Simulation summary

| Formula | Space group | System | Functional | Remark | Result |
|---|---|---|---|---|---|
| Ti-Rh-Ag compound TiRhAg2 | I4/mmm, #139 | at 3 GPa | r²SCAN | - | volume 15.4 Å³ per atom |
| D019 Ir3Mo | - | +2.4% biaxial strain in the (11-20) plane, other dimensions held | PET-MAD-S 1.6 (machine-learned potential) | - | lowest optical phonon at the zone centre (negative if imaginary) 81.94 cm⁻¹ |
| indium aluminum gallium nitride In2AlGa3N6 | P1, #1 | - | GGA-PBEsol | - | mean electron mass 0.13 electron masses |
| copper tungsten arsenide Cu3WAs2 | P-4m2, #115 | on the lattice of CrCu3As2 | r²SCAN | without LO-TO splitting | top optical phonon 269 cm⁻¹ |